First-principles data

compound  space group  functional  result
Ca4Zn3Ge  R-3m, rhombohedral  r²SCAN  σ_abs/V for a small spherical nanoparticle in water at λ = 400–700 nm 27 μm²/μm³; σ_abs/V for a small spherical nanoparticle in water at λ = 700–1350 nm 7.7 μm²/μm³
BaBeCl4  Pnna, orthorhombic  r²SCAN+rVV10 shifted to the HSE06 gap  static refractive index n(0) 1.71; ε_∞ 2.92; refractive index n (λ = 589 nm) 1.73; birefringence in the long-wavelength limit 0.017; optical anisotropy Δn (589 nm) 0.018; Abbe value 52
EuSnF7  P2_1/c, monoclinic  r²SCAN shifted to the HSE06 gap  refractive index at 589 nm at 18° to the c axis 1.42; refractive index at 589 nm for light polarized along b 1.43; refractive index at 589 nm for light polarized at 10° to a 1.44
TiMoZn6  P4/mmm, tetragonal  r²SCAN  EFG V_zz (Ti) 1.70 ×10²¹ V/m²; η_Q(Ti) 0.00; magnitude of e²qQ/h at the Ti site 10.1 MHz; highest ν_NQR(Ti) 2.17 MHz; EFG V_zz (Mo) -3.55 ×10²¹ V/m²; η_Q(Mo) 0.00
SrScAu4Zn2  R-3m, rhombohedral  r²SCAN  G 23.9 GPa; modulus of elasticity in tension 64.8 GPa; Poisson's ratio ν 0.35; theoretical density 10.7 g cm⁻³; bulk modulus −V(∂P/∂V) 69.6 GPa; universal anisotropy index (5G_V/G_R + K_V/K_R − 6) 1.2
Mn2Pd9In  P4/mmm, tetragonal  r²SCAN  shortest Mn–Pd bond length 2.75 Å; distance between nearest palladium atoms 2.75 Å; shortest Pd–In bond length 2.78 Å
TlMo(AsO4)2  P-1  HSE  calculated smallest direct band-gap energy E_g,dir 1.71 eV
Pd4Pt5Zn  P4/mmm, tetragonal  r²SCAN  calculated band gap with SOC 0.00 eV